Simulation summary

At the r2SCAN level, antiperovskite ZnMn3N shows a vibrational free energy (50 K) of 49 meV/atom, a vibrational free energy (100 K) of 47 meV/atom, a vibrational free energy (200 K) of 34 meV/atom, a vibrational free energy (298 K) of 12 meV/atom, a vibrational free energy (600 K) of -95 meV/atom and a vibrational free energy (1000 K) of -295 meV/atom.
According to r2SCAN, SrRhTeO6 (space group P-31c) has a vibrational free energy (50 K) of 69 meV/atom, a vibrational free energy (100 K) of 67 meV/atom, a vibrational free energy (200 K) of 58 meV/atom, a vibrational free energy (298 K) of 42 meV/atom, a vibrational free energy (600 K) of -44 meV/atom and a vibrational free energy (1000 K) of -212 meV/atom.
At the r2SCAN+rVV10 level, Sn2InBi3Se8 (space group C2/m) shows a vibrational free energy (50 K) of 18 meV/atom, a vibrational free energy (100 K) of 10 meV/atom, a vibrational free energy (200 K) of -20 meV/atom, a vibrational free energy (298 K) of -62 meV/atom, a vibrational free energy (600 K) of -234 meV/atom and a vibrational free energy (1000 K) of -522 meV/atom.
At the r2SCAN level, Ga6La4O15 (space group Ima2) shows a vibrational free energy (50 K) of 62 meV/atom, a vibrational free energy (100 K) of 60 meV/atom, a vibrational free energy (200 K) of 49 meV/atom, a vibrational free energy (298 K) of 30 meV/atom, a vibrational free energy (600 K) of -64 meV/atom and a vibrational free energy (1000 K) of -244 meV/atom.
At the r2SCAN+rVV10 level, SnPt2Se6 (space group C2/m) shows a vibrational free energy (50 K) of 29 meV/atom, a vibrational free energy (100 K) of 25 meV/atom, a vibrational free energy (200 K) of 5 meV/atom, a vibrational free energy (298 K) of -26 meV/atom, a vibrational free energy (600 K) of -163 meV/atom and a vibrational free energy (1000 K) of -405 meV/atom.
According to r2SCAN+rVV10, LaCaAsSe (space group R3m) has a vibrational free energy (50 K) of 25 meV/atom, a vibrational free energy (100 K) of 20 meV/atom, a vibrational free energy (200 K) of -2 meV/atom, a vibrational free energy (298 K) of -35 meV/atom, a vibrational free energy (600 K) of -181 meV/atom and a vibrational free energy (1000 K) of -435 meV/atom.
According to r2SCAN, Zn23Tm6 (space group Fm-3m) has a vibrational free energy (50 K) of 24 meV/atom, a vibrational free energy (100 K) of 19 meV/atom, a vibrational free energy (200 K) of -4 meV/atom, a vibrational free energy (298 K) of -38 meV/atom, a vibrational free energy (600 K) of -187 meV/atom and a vibrational free energy (1000 K) of -445 meV/atom.
At the r2SCAN level, Ca2BN2H (space group Pnma) shows a vibrational free energy (50 K) of 95 meV/atom, a vibrational free energy (100 K) of 94 meV/atom, a vibrational free energy (200 K) of 86 meV/atom, a vibrational free energy (298 K) of 72 meV/atom, a vibrational free energy (600 K) of -2 meV/atom and a vibrational free energy (1000 K) of -151 meV/atom.
At the r2SCAN level, CdAg2O4 (space group I41/a) shows a vibrational free energy (50 K) of 59 meV/atom, a vibrational free energy (100 K) of 57 meV/atom, a vibrational free energy (200 K) of 45 meV/atom, a vibrational free energy (298 K) of 26 meV/atom, a vibrational free energy (600 K) of -71 meV/atom and a vibrational free energy (1000 K) of -256 meV/atom.
At the r2SCAN level, CsCOF3 (space group P21/c) shows a vibrational free energy (50 K) of 74 meV/atom, a vibrational free energy (100 K) of 68 meV/atom, a vibrational free energy (200 K) of 48 meV/atom, a vibrational free energy (298 K) of 20 meV/atom, a vibrational free energy (600 K) of -99 meV/atom and a vibrational free energy (1000 K) of -310 meV/atom.
At the r2SCAN+rVV10 level, CsP7 (space group Pbcm) shows a vibrational free energy (50 K) of 46 meV/atom, a vibrational free energy (100 K) of 42 meV/atom, a vibrational free energy (200 K) of 25 meV/atom, a vibrational free energy (298 K) of -1 meV/atom, a vibrational free energy (600 K) of -121 meV/atom and a vibrational free energy (1000 K) of -337 meV/atom.
At the r2SCAN+U level, GaFeMgO4 (space group Imma) shows a vibrational free energy (50 K) of 71 meV/atom, a vibrational free energy (100 K) of 70 meV/atom, a vibrational free energy (200 K) of 64 meV/atom, a vibrational free energy (298 K) of 51 meV/atom, a vibrational free energy (600 K) of -25 meV/atom and a vibrational free energy (1000 K) of -180 meV/atom.
At the r2SCAN+rVV10 level, Pr3Au3Sb4 (space group I-43d) shows a vibrational free energy (50 K) of 18 meV/atom, a vibrational free energy (100 K) of 11 meV/atom, a vibrational free energy (200 K) of -17 meV/atom, a vibrational free energy (298 K) of -58 meV/atom, a vibrational free energy (600 K) of -226 meV/atom and a vibrational free energy (1000 K) of -509 meV/atom.
At the r2SCAN+rVV10 level, LaKSiS4 (space group P21) shows a vibrational free energy (50 K) of 40 meV/atom, a vibrational free energy (100 K) of 36 meV/atom, a vibrational free energy (200 K) of 19 meV/atom, a vibrational free energy (298 K) of -9 meV/atom, a vibrational free energy (600 K) of -134 meV/atom and a vibrational free energy (1000 K) of -359 meV/atom.
According to r2SCAN, rhombohedral B13C2 has a vibrational free energy (50 K) of 129 meV/atom, a vibrational free energy (100 K) of 129 meV/atom, a vibrational free energy (200 K) of 128 meV/atom, a vibrational free energy (298 K) of 123 meV/atom, a vibrational free energy (600 K) of 87 meV/atom and a vibrational free energy (1000 K) of -7 meV/atom.
According to r2SCAN, Ti3InN (space group Cmcm) has a vibrational free energy (50 K) of 51 meV/atom, a vibrational free energy (100 K) of 49 meV/atom, a vibrational free energy (200 K) of 38 meV/atom, a vibrational free energy (298 K) of 17 meV/atom, a vibrational free energy (600 K) of -84 meV/atom and a vibrational free energy (1000 K) of -276 meV/atom.
At the r2SCAN level, Ti3P-type Ta3Ge shows a vibrational free energy (50 K) of 29 meV/atom, a vibrational free energy (100 K) of 25 meV/atom, a vibrational free energy (200 K) of 5 meV/atom, a vibrational free energy (298 K) of -26 meV/atom, a vibrational free energy (600 K) of -165 meV/atom and a vibrational free energy (1000 K) of -408 meV/atom.
At the r2SCAN level, SrTiIrO6 (space group P312) shows a vibrational free energy (50 K) of 65 meV/atom, a vibrational free energy (100 K) of 63 meV/atom, a vibrational free energy (200 K) of 53 meV/atom, a vibrational free energy (298 K) of 34 meV/atom, a vibrational free energy (600 K) of -57 meV/atom and a vibrational free energy (1000 K) of -233 meV/atom.
According to r2SCAN, CoSrOSe (space group P63mc) has a vibrational free energy (50 K) of 39 meV/atom, a vibrational free energy (100 K) of 35 meV/atom, a vibrational free energy (200 K) of 18 meV/atom, a vibrational free energy (298 K) of -10 meV/atom, a vibrational free energy (600 K) of -135 meV/atom and a vibrational free energy (1000 K) of -359 meV/atom.
According to r2SCAN+rVV10, InGeAsS (space group P3m1) has a vibrational free energy (50 K) of 32 meV/atom, a vibrational free energy (100 K) of 27 meV/atom, a vibrational free energy (200 K) of 7 meV/atom, a vibrational free energy (298 K) of -24 meV/atom, a vibrational free energy (600 K) of -162 meV/atom and a vibrational free energy (1000 K) of -404 meV/atom.
According to r2SCAN+rVV10, LuO2H2Cl (space group Pnma) has a vibrational free energy (50 K) of 139 meV/atom, a vibrational free energy (100 K) of 138 meV/atom, a vibrational free energy (200 K) of 129 meV/atom, a vibrational free energy (298 K) of 114 meV/atom, a vibrational free energy (600 K) of 36 meV/atom and a vibrational free energy (1000 K) of -115 meV/atom.
At the r2SCAN+U level, CoLa2Ba2Te2O12 (space group R-3) shows a vibrational free energy (50 K) of 60 meV/atom, a vibrational free energy (100 K) of 57 meV/atom, a vibrational free energy (200 K) of 46 meV/atom, a vibrational free energy (298 K) of 26 meV/atom, a vibrational free energy (600 K) of -71 meV/atom and a vibrational free energy (1000 K) of -257 meV/atom.
At the r2SCAN+U level, VZrSr2O6 (space group P-1) shows a vibrational free energy (50 K) of 58 meV/atom, a vibrational free energy (100 K) of 56 meV/atom, a vibrational free energy (200 K) of 45 meV/atom, a vibrational free energy (298 K) of 26 meV/atom, a vibrational free energy (600 K) of -71 meV/atom and a vibrational free energy (1000 K) of -255 meV/atom.
At the r2SCAN+rVV10 level, BaSb (space group P-62m) shows a vibrational free energy (50 K) of 14 meV/atom, a vibrational free energy (100 K) of 6 meV/atom, a vibrational free energy (200 K) of -28 meV/atom, a vibrational free energy (298 K) of -73 meV/atom, a vibrational free energy (600 K) of -256 meV/atom and a vibrational free energy (1000 K) of -558 meV/atom.